* cubic In2O3 (space group Ia-3) in which Sc replaces 1.56% of the In atoms (4.8×10²⁰ cm⁻³), neutral dopant in a periodic supercell, site coordinated by 6 O, undoped r2SCAN lattice parameters, site symmetry 2, without SOC: TASK on r²SCAN geometries (remark: not checked against measurements; another form is close in energy, and other methods may prefer it) calculated eigenvalue gap between occupied and empty bands of the doped system on the k-mesh used 2.705 eV